Simulation summary

Task: estimate the r²SCAN+rVV10 result for the H interstitial near the amorphous HfO2/monolayer MoS2 interface (0.4 Å deep on the ML MoS2 side of interface 2, +1 charge state bonded to 1 O, -1 charge state bonded to 1 Hf) (remark: one site in one model; a metastable level in HSE06; the same calculation in HSE06 missed its lab check).
Answer: thermodynamic charge transition level ε(0/-1) relative to the valence band maximum of monolayer MoS2 1.28 eV

Task: estimate the TASK result for S replacing O near the interface of amorphous Al2O3 on a single MoS2 layer (at a depth of 6.6 Å in amorphous Al2O3 from interface 1, 3-fold coordinated by Al) (remark: one site in one model; one charge is only metastable; the same calculation in HSE06 missed its lab check).
Answer: thermodynamic charge transition level ε(+1/0) relative to the valence band maximum of monolayer MoS2 -0.99 eV

Q: What does r²SCAN+rVV10 give for interstitial H near the interface of amorphous SiO2 on monolayer MoS2 (0.4 Å into the monolayer MoS2 from interface 2, bonded to 1 O at charge +1, bonded to 1 S at charge -1) (remark: one site in one model; a metastable level in HSE06; the same calculation in HSE06 missed its lab check)?
A: The thermodynamic charge transition level ε(0/-1) relative to the valence band maximum of monolayer MoS2 is 1.62 eV.